{"compound": "isolated slab with 8 metal-atom layers built from bulk non-polar Pbcn ZrO2 in the (011) orientation", "system": "indices based on a 5.0 × 5.6 × 5.2 Å unit cell, bare surfaces", "method": "r2SCAN+rVV10", "remark": "the same calculation in HSE06 missed its lab check; the Pbcn crystal isn't quite a minimum; it may have no barrier to the lower form; only metastable; the k-mesh can miss a band edge", "ionization energy (IE) from the bulk VBM to the mean vacuum level of the two faces [eV]": 6.38}
{"compound": "freestanding Hf0.5Zr0.5O2 membrane with (211) faces and 5 cation layers, derived from the antipolar orthorhombic Pbca polymorph", "system": "indexing cell 10.0 × 5.2 × 5.1 Å, alternate-plane Hf/Zr order, substitution per face: 4 NH for O per 90 Å²", "method": "r2SCAN+rVV10", "remark": "not checked against measurements; sensitive to the arrangement of H; the k-mesh can miss a band edge", "IP (surface with the higher vacuum level) [eV]": 5.82, "surface ionization potential on the side where the vacuum level lies lower [eV]": 5.78, "EA (higher-vacuum-level surface) [eV]": 2.09, "electron affinity E_ea of the termination with the lower vacuum energy [eV]": 2.05, "calculated energy band gap (counting any surface states) [eV]": 3.73}
{"compound": "slab model of the tetragonal HfO2 (112) surface (P42/nmc, free-standing, 8 cation layers)", "system": "Miller indices based on a 3.6 × 3.6 × 5.2 Å unit cell, each surface carrying 1 extra O in peroxide form per 36 Å² cell", "method": "one-shot HSE06 on r2SCAN+rVV10 orbitals and geometries", "remark": "this method missed its lab check; the k-mesh can miss a band edge", "ionization energy (IE) from the bulk VBM to the mean vacuum level of the two faces [eV]": 8.31}